Computed values

crystal & space group & theory & remark & result \\
\hline
NiSc$_{4}$Ge$_{3}$ & Pmm2 & r2SCAN & - & electrons per atom (filled shells, Sc 3d) 1.9; band centre from the Fermi level (filled shells, Sc 3d) -1.75 eV; electrons per atom (filled shells, Ni 3d) 8.9; band centre from the Fermi level (filled shells, Ni 3d) -1.91 eV; electrons per atom (filled shells, Ge 4s) 1.4; band centre from the Fermi level (filled shells, Ge 4s) -8.91 eV \\
SnFe$_{3}$Ge & R-3m & r2SCAN & - & elastic constant (C11) 202 GPa; elastic constant (C12) 70.6 GPa; elastic constant (C13) 31.8 GPa; elastic constant (C33) 179 GPa; elastic constant (C44) 34.5 GPa; elastic constant (C14) -15.5 GPa \\
Ag$_{2}$BaGeSe$_{2}$S$_{2}$ & C2 & HSE06 & - & calculated band gap 1.3 eV \\
InAg$_{6}$ & R-3 & r2SCAN & elastically unstable & elastic constant (C15) -20.7 GPa \\